compound, symmetry, case, theory, remark, result, measured
orthorhombic K2SnCl4·H2O, #62, -, "derived from HSE06, and from the study of self-trapping (r²SCAN+rVV10, with the carrier's self-interaction removed)", -, calculated band-gap energy reduced by the depth of the small hole polaron level 2.15 eV, -
tetragonal Np4Zr5C5N4, #139, -, r2SCAN meta-GGA, -, crystallographic density Dx 10.11 g cm⁻³; energy relative to competing phases 36 meV/atom; crystal binding energy relative to isolated atoms 6.94 eV atom⁻¹; density of states at the Fermi level 0.41 per eV per atom, -
triclinic Bi3AsO6, #2, -, r2SCAN meta-GGA, -, atomic volume 18.1 A^3/atom, -
orthorhombic aluminium (Al), #71, -, r2SCAN meta-GGA, -, incompressibility 77 GPa, Al (Fm-3m): bulk modulus = 75.2 GPa (isothermal)
hexagonal NaHf2N3, #194, -, r2SCAN meta-GGA, -, enthalpy of formation -1.66 eV atom⁻¹, -
(10-1)-oriented monoclinic Sr5Si2N6 surface, #12, -, r2SCAN meta-GGA, perhaps lowered by a distortion, surface energy 0.86 J/m², -
orthorhombic Mn2GaO6, #60, -, r2SCAN meta-GGA, -, net magnetization 0.56 μB per atom, -
CaHfN2, P4/nmm, -, r2SCAN meta-GGA, -, crystallographic density Dx 6.52 g cm⁻³; energy relative to competing phases 202 meV/atom; crystal binding energy relative to isolated atoms 6.12 eV atom⁻¹, -
orthorhombic B3AsO6, #19, -, r2SCAN meta-GGA, -, net magnetization 0.00 μB per atom, -
triclinic Mg5Zn14ScO(OH)20F19, #1, -, r2SCAN meta-GGA, -, shear modulus G 47 GPa; modulus of elasticity in tension 123 GPa, -
monoclinic BiAs3O6, #4, Ge(As), "r²SCAN+rVV10, against HSE06's band edges", relaxed again to a b axis 7% shorter than its try's, donor transition level below the conduction band minimum 2.28 eV; acceptor level above the VBM 1.86 eV; distance of the deepest charge transition level from the closer band edge 1.86 eV, -
(0001)-oriented rhombohedral Ta6Au7C4 surface, #166, -, r2SCAN meta-GGA, "on (0001), next to Au", "r2SCAN H2O(g) dissociative chemisorption barrier 1.32 eV; Ea(H2O* dissociation, r2SCAN) 1.67 eV; ETS for H2O dissociation in r2SCAN 1.32 eV; dissociative chemisorption energy of H2O with fragments on neighbouring sites at the r²SCAN level 1.01 eV", -
monoclinic CaAl2SiO6, #5, -, HSE06 hybrid DFT, -, calculated smallest direct gap 6.57 eV, -
NbGe, P213, (201) surface, r2SCAN meta-GGA, -, vacuum work function 4.23 eV, -
rhombohedral Ni3Be2, #166, -, DFT (PBEsol), -, incompressibility 205 GPa, -
tetragonal HgBe4Te5, #119, -, r²SCAN+rVV10, -, calculated smallest direct gap 1.83 eV, -
tetragonal Hf2O2SeS, #99, -, HSE06 hybrid DFT, -, calculated band gap 1.80 eV, -
triclinic Sr7LaMnNb15O48, #1, -, r2SCAN meta-GGA, the magnetic order is undecided, net magnetization 0.04 μB per atom, -
tetragonal TmNi4P2, #136, -, r2SCAN meta-GGA, -, crystallographic density Dx 8.86 g cm⁻³; energy relative to competing phases -4 meV/atom; density of states at the Fermi level 0.68 per eV per atom, -
orthorhombic LaOS, #64, -, r2SCAN meta-GGA, -, shear modulus G 43 GPa; modulus of elasticity in tension 111 GPa, -
(11-3)-oriented monoclinic PtRuP8F24 surface, #5, -, r²SCAN+rVV10, perhaps lowered by a distortion, surface energy 0.10 J/m², -
Pd3Pt5Au4, P-1, "(001) surface, slab: large", r2SCAN meta-GGA, -, r²SCAN ΔE_ads(O) 2.68 eV; ΔE_ads(OOH) at the r²SCAN level 4.15 eV; atomic oxygen adsorption energy minus OOH adsorption energy from the r²SCAN meta-GGA -1.48 eV, -
cubic Sr4Be4Ge19, #217, -, r2SCAN meta-GGA, -, atomic volume 20.5 A^3/atom, -
BiHfTaO6, P312, -, r2SCAN meta-GGA, -, incompressibility 149 GPa, -
orthorhombic lanthanum orthoniobate (LaNbO4), #36, -, r2SCAN meta-GGA, -, net magnetization 0.00 μB per atom, -
CdZnTe2, I-42d, -, G0W0 with spin-orbit coupling, -, calculated band gap 1.83 eV, -
Li2S, P42/mnm, (110) surface, r2SCAN meta-GGA, -, surface energy 0.42 J/m², -
Y2RuAl, Fm-3m, (211) surface, r2SCAN meta-GGA, -, surface energy 1.29 J/m², -
rhombohedral silicon oxide phosphate (Si5O(PO4)6), #148, (02-21) facet, r²SCAN+rVV10, perhaps lowered by a distortion, surface energy 1.48 J/m², -
(001)-oriented monoclinic BaPdPt2 surface, #12, -, r2SCAN meta-GGA, -, vacuum work function 2.04 eV, -
triclinic Ba4Ni4MoO3(PO4)(P2O7)3, #1, -, r²SCAN+U, the magnetic order is undecided, maximum local magnetic moment 1.71 Bohr magnetons; magnetisation μ0M 0.02 T; magnetic energy difference ΔE = E_other − EFM (lowest-energy other order) -15 meV per magnetic atom, -
ScTi2Mo2Tc2, R-3m, (11-20) surface, r2SCAN meta-GGA, -, vacuum work function 4.47 eV, -